First-principles data

one Cl atom on a free-standing trigonal-prismatic (1H) MoS2 monolayer with one upper-plane S atom exchanged for O, binding site reached on arrival from beneath
functional: RPBE-D3(0) on r2SCAN+rVV10 geometries
net spin magnetic moment μ_s: 1 μ_B

carbon on the oxygen site with added hydrogen near the interface of a-Al2O3 on a-InGaZnO4, z = 6.9 Å into amorphous InGaZnO4, with z = 0 at interface 1
functional: DFT-HSE06
remark: one site in one model
total spin magnetic moment (q = +5): 0.00 μ_B

oxygen vacancy with incorporated nitrogen near the interface between amorphous SiO2 and the amorphous InGaZnO4 beneath it, z = 3.1 Å into amorphous InGaZnO4, with z = 0 at interface 2
functional: DFT-HSE06
remark: one site in one model
total spin magnetic moment (q = -1): 0.00 μ_B
distance from the N atom to its nearest bonded neighbor, Ga, in the -1 charge state: 1.913 Å
IAO charge on the nitrogen atom (q = -1): -1.17 e

Si dangling bond (backed by two Si and one O) with added S near the interface of SiO2 on Si0.75Ge0.25(001) strained to Si, within Si0.75Ge0.25, 0.8 Å from interface no. 2
functional: DFT-HSE06
remark: one site in one model; the passivant also bonds to other atoms
total spin magnetic moment (q = -1): 0.00 μ_B
distance from the S atom to its nearest bonded neighbor, Si, in the -1 charge state: 2.124 Å
IAO charge on the sulfur atom (q = -1): -0.45 e

an O vacancy with added NH near the interface of amorphous HfO2 on amorphous Al2O3, 0.1 Å into the amorphous Al2O3 from interface 1
functional: DFT-HSE06
remark: one site in one model
total spin magnetic moment (q = 0): 0.00 μ_B

Si_Mo–V_S complex in free-standing monolayer 2H-MoS2
functional: DFT-HSE06
remark: the spin is unsure; may be a broken-symmetry spin state; such sites, shapes and spins missed their lab check
net spin magnetic moment (q = -2): 0.0 μ_B

Ga dangling bond with three N back-bonds plus an added O atom near the interface between Al2O3 and Al0.25Ga0.75N(0001), distance from interface 1 0.8 Å, within Al0.25Ga0.75N, (0001) Ga-face in contact with Al2O3
functional: DFT-HSE06
remark: one site in one model; the passivant also bonds to other atoms
total spin magnetic moment (q = 0): 1 μ_B
distance from the O atom to its nearest bonded neighbor, Al, in the 0 charge state: 1.871 Å
IAO charge on the oxygen atom (q = 0): -0.49 e
largest local magnetic moment by Hirshfeld analysis, on O, charge state 0: 0.70 μ_B

B_C at a C dangling-bond site backed by three Si atoms near the SiO2/4H-SiC{0001} interface, depth 1.0 Å in the 4H-SiC, SiO2 on C-face (000-1), interface 2
functional: DFT-HSE06
remark: one site in one model
total spin magnetic moment (q = -2): 0.00 μ_B
distance from the B atom to its nearest bonded neighbor, Si, in the -2 charge state: 1.875 Å
IAO charge on the boron atom (q = -2): -1.22 e

an N vacancy with added 2 H near the interface of SiO2 on the polar faces of Al0.25Ga0.75N, 1.3 Å into the Al0.25Ga0.75N from interface 1, the metal face, (0001), of Al0.25Ga0.75N against SiO2
functional: DFT-HSE06
remark: one site in one model; the passivant doesn't stay bonded at the defect; the defect moves or rebonds away from this site; its depth differs with its charge
total spin magnetic moment (q = +3): 0.00 μ_B

V_Ga close to the coherent Al0.25Ga0.75N/GaN(0001) heterointerface, Al0.25Ga0.75N strained to GaN, 1.6 Å deep in GaN from interface 2, the N-polar (000-1) face of GaN in contact with Al0.25Ga0.75N, 4-fold N coordinated
functional: DFT-HSE06
remark: one site in one model
total spin magnetic moment (q = -3): 0.00 μ_B
closest N–N distance across the vacancy at charge -3: 3.50 Å

N vacancy with added H near the Al2O3/GaN(0001) interface, distance from interface 2 0.9 Å, within GaN, (000-1) N-face in contact with Al2O3
functional: DFT-HSE06
remark: one site in one model; the passivant doesn't stay bonded at the defect
total spin magnetic moment (q = +4): 0.00 μ_B
distance from the H atom to its nearest bonded neighbor, N, in the +4 charge state: 1.024 Å
IAO charge on the hydrogen atom (q = +4): 0.30 e

Hf on Si's site near the interface of monoclinic HfO2(001) on amorphous SiO2, 6.3 Å into the amorphous SiO2 from interface 2, at a site bonded to 4 O
functional: DFT-HSE06
remark: one site in one model
total spin magnetic moment (q = 0): 0.00 μ_B
distance from the Hf atom to its nearest bonded neighbor, O, in the 0 charge state: 1.915 Å
IAO charge on the hafnium atom (q = 0): 1.69 e

indium on the hafnium site near the interface of a-HfO2 on a-In2O3, within a-HfO2, 0.4 Å beyond interface 1, first shell of 6 O
functional: DFT-HSE06
remark: one site in one model
total spin magnetic moment (q = 0): 1 μ_B
distance from the In atom to its nearest bonded neighbor, O, in the 0 charge state: 2.098 Å
IAO charge on the indium atom (q = 0): 1.23 e
largest local magnetic moment by Hirshfeld analysis, on O, charge state 0: 0.58 μ_B

V_Si near the SiO2/Si(001) interface, model 3, site with 4 bonded Si neighbours, 2.1 Å into Si from interface 1
functional: DFT-HSE06
remark: one site in one model; the defect moves or rebonds away from this site; its rebonding leaves an atom further out short of a bond
total spin magnetic moment (q = -1): 1 μ_B
closest Si–Si distance across the vacancy at charge -1: 2.39 Å
largest local magnetic moment by Hirshfeld analysis, on Si, charge state -1: 0.55 μ_B

an N dangling bond (backed by two Si) with added H near the interface of Si3N4 on the polar faces of GaN, 3.4 Å into the amorphous Si3N4 from interface 2, the N face, (000-1), of GaN against Si3N4
functional: DFT-HSE06
remark: one site in one model
total spin magnetic moment (q = 0): 0.00 μ_B

interstitial H near the interface of HfO2/SiO2 on Si(110), 6.5 Å into the Si from interface 1, the upper (110) face of Si against SiO2, bonded to 2 Si at charge +1, bonded to 1 Si at charge -1
functional: DFT-HSE06
remark: one site in one model
total spin magnetic moment (q = +1): 0.00 μ_B
distance from the H atom to its nearest bonded neighbor, Si, in the +1 charge state: 1.587 Å
IAO charge on the hydrogen atom (q = +1): -0.13 e

H interstitial near the interface of pseudomorphic Al0.5Ga0.5N with GaN(0001), N-face (000-1) GaN/Al0.5Ga0.5N interface 2, 5.1 Å on the GaN side, bonded to 1 N in charge state +1, to 3 Ga in charge state -1
functional: DFT-HSE06
remark: one site in one model
total spin magnetic moment (q = -1): 0.00 μ_B
distance from the H atom to its nearest bonded neighbor, Ga, in the -1 charge state: 1.831 Å
IAO charge on the hydrogen atom (q = -1): -0.25 e

Ga vacancy with 2 extra H atoms near the Al2SiO5/GaN(0001) interface, distance from interface 1 3.5 Å, within GaN, (0001) Ga-face in contact with Al2SiO5
functional: DFT-HSE06
remark: one site in one model
total spin magnetic moment (q = -1): 0.00 μ_B

vacant oxygen site near the boundary between the Al2O3 overlayer and arsenic-terminated In0.5Ga0.5As(001), 1.3 Å into the amorphous Al2O3 from interface 2, the lower As-terminated (001) face of In0.5Ga0.5As against Al2O3, at a site bonded to 3 Al
functional: DFT-HSE06
remark: one site in one model
total spin magnetic moment (q = +2): 0.00 μ_B
closest Al–Al distance across the vacancy at charge +2: 3.07 Å

tin on the zinc site near the interface of a-Al2O3 on a-InGaZn4O7, within a-InGaZn4O7, 1.4 Å beyond interface 2, first shell of 4 O
functional: DFT-HSE06
remark: one site in one model
total spin magnetic moment (q = +2): 0.00 μ_B
distance from the Sn atom to its nearest bonded neighbor, O, in the +2 charge state: 2.018 Å
IAO charge on the tin atom (q = +2): 1.77 e

H_i in the interfacial region of GeO2 on Ge(001), on the a-GeO2 side, 5.0 Å from interface 1, bonds to O: 1 at charge +1, 1 at charge -1
functional: DFT-HSE06
remark: one site in one model; the H stays a proton, with its electrons on the stack's own atoms
total spin magnetic moment (q = -1): 0.00 μ_B
distance from the H atom to its nearest bonded neighbor, O, in the -1 charge state: 0.975 Å
IAO charge on the hydrogen atom (q = -1): 0.36 e

O_i in the interfacial region of HfO2 on Si(001), interface 2, lower Si (001) face/HfO2, 0.6 Å on the Si side, 2 Si coordination for charge +2, 2 Si coordination for charge 0
functional: DFT-HSE06
remark: one site in one model
total spin magnetic moment (q = +1): 1 μ_B
distance from the O atom to its nearest bonded neighbor, Si, in the +1 charge state: 1.592 Å
IAO charge on the oxygen atom (q = +1): -0.89 e
largest local magnetic moment by Hirshfeld analysis, on Si, charge state +1: 0.49 μ_B

an extra Ag atom in amorphous SiOₓ with x = 1.5, charge +1, mean over cells' lowest sites
functional: DFT-r2SCAN
remark: the glass is a bond-switching model
total spin moment M_tot: 0.0 μ_B

a Si vacancy near the interface of Al2O3 on Si(001), 8.6 Å into the Si from interface 1, the upper (001) face of Si against Al2O3, at a site bonded to 4 Si
functional: DFT-HSE06
remark: one site in one model; the defect moves or rebonds away from this site
total spin magnetic moment (q = -1): 1 μ_B
closest Si–Si distance across the vacancy at charge -1: 2.42 Å
largest local magnetic moment by Hirshfeld analysis, on Si, charge state -1: 0.45 μ_B

interstitial H near Si3N4 on polar Al0.25Ga0.75N faces, in the amorphous Si3N4 layer adjoining the N face of Al0.25Ga0.75N, (000-1), 0.1 Å away from interface 2, the +1 charge state binding to 1 N, the -1 state to 1 Si
functional: DFT-HSE06
remark: one site in one model
total spin magnetic moment (q = +1): 0.00 μ_B
distance from the H atom to its nearest bonded neighbor, N, in the +1 charge state: 1.021 Å
IAO charge on the hydrogen atom (q = +1): 0.30 e

K_i near the SiO2/Si3N4 interface, 2.6 Å into the amorphous SiO2 from interface 2, bonded to 7 O at charge +1
functional: DFT-HSE06
remark: one site in one model
total spin magnetic moment (q = +1): 0.00 μ_B
distance from the K atom to its nearest bonded neighbor, O, in the +1 charge state: 2.635 Å
IAO charge on the potassium atom (q = +1): 0.88 e

W_Hf near the a-HfO2/monolayer WS2 interface, within a-HfO2, 2.3 Å beyond interface 1, first shell of 6 O
functional: HSE06+D3(BJ)
remark: one site in one model
total spin magnetic moment (q = 0): 0.00 μ_B
distance from the W atom to its nearest bonded neighbor, O, in the 0 charge state: 1.796 Å
IAO charge on the tungsten atom (q = 0): 1.48 e

added iridium atom in amorphous SiOₓ at x = 1.75, charge -1 e, most stable site in each amorphous cell, cell-averaged
functional: DFT-r2SCAN
remark: the glass is a bond-switching model
total spin moment M_tot: 0.0 μ_B

near-interface V_O, amorphous HfO2 on 1L MoS2, within a-HfO2, 3.0 Å beyond interface 2, first shell of 4 Hf
functional: HSE06+D3(BJ)
remark: one site in one model
total spin magnetic moment (q = 0): 0.00 μ_B
closest Hf–Hf distance across the vacancy at charge 0: 3.22 Å

V_O + 2H defect close to the β-Ga2O3(-201)/amorphous Al2O3 interface, β-Ga2O3, d = 3.3 Å from interface 1
functional: DFT-HSE06
remark: one site in one model
total spin magnetic moment (q = 0): 0.00 μ_B

O vacancy near the interface of orthorhombic Hf0.5Zr0.5O2(100) on amorphous Al2O3, within a-Al2O3, 4.2 Å beyond interface 1, first shell of 3 Al
functional: DFT-HSE06
remark: one site in one model
total spin magnetic moment (q = 0): 0.00 μ_B
closest Al–Al distance across the vacancy at charge 0: 2.70 Å

titanium on the gallium site near the interface of a-HfO2 on a-InGa3Zn2O8, within a-InGa3Zn2O8, 0.5 Å beyond interface 2, first shell of 4 O
functional: DFT-HSE06
remark: one site in one model
total spin magnetic moment (q = +1): 0.00 μ_B
distance from the Ti atom to its nearest bonded neighbor, O, in the +1 charge state: 1.765 Å
IAO charge on the titanium atom (q = +1): 1.53 e